DFT results

cyclo[C(CHC)CHCHCHCH] adsorbed on Ru(0001) precovered with 2.0 CN per nm², 1.02 nm² surface supercell | rev-vdW-DF2 | smallest bond length between C of the adsorbate and Ru of the surface: 1.98 Å | longest C-C bond length in the adsorbate: 1.48 Å
CH2 adsorbed on a bare RuAl(110) slab, intact molecule, surface coverage 1.00 nm^-2 | RPBE | shortest C_ads–Ru_surf bond distance: 2.11 Å